Relaxed structures from a DFT study of the gas-phase addition WOF4 + Si2H6 → W(SiH3O)(SiH3)F4

They can include metastable forms and fragments. Learned potentials proposed many of the starting structures.

A free molecule (4 F, 6 H, 1 O, 2 Si and 1 W atoms, singlet), relaxed in ωB97X-D3(BJ):
14
pbc="F F F"
W -0.137 -1.034 0.951
F 0.168 -0.744 2.781
F 0.404 -2.787 1.331
F 1.639 -0.929 0.328
F -1.926 -0.932 1.396
O -0.669 -0.799 -0.782
Si -0.429 -0.133 -2.301
H 1.021 0.094 -2.478
H -1.19 1.134 -2.356
H -0.95 -1.117 -3.274
Si 0.437 1.463 1.085
H 1.662 1.598 1.902
H 0.672 1.995 -0.285
H -0.7 2.192 1.705
